First-principles data

SiO2 on Si(110), Si atom (bonded to 3 O at 1.63 to 1.64 Å and 1 Si at 2.38 Å; 1.4 Å from the defect's centre; 5.4 Å into the amorphous SiO2 from the interface) at an O vacancy (charge 0; 4.7 Å into the amorphous SiO2 from the interface) in a stack | HSE06 ΔSCF (remark: atoms' shifts narrowly missed their lab check; one small model of the interface; the frozen core made Si's shifts 12% too large in test molecules) | core-level Si 2p binding-energy shift (relative to the same atom without the defect): -0.72 eV
SiO2-on-Si3N4 structure, Si atom (bonded to 3 N at 1.76 to 1.84 Å; 1.4 Å from the defect's centre; 1.3 Å into the amorphous Si3N4 from the interface) at an O vacancy (charge 0; 0.4 Å into the amorphous Si3N4 from the interface) in a stack | r2SCAN ΔSCF on HSE06 geometries (remark: atoms' shifts narrowly missed their lab check; one small model of the interface; the frozen core made Si's shifts 12% too large in test molecules) | core-level Si 2p binding-energy shift (relative to the same atom without the defect): -0.51 eV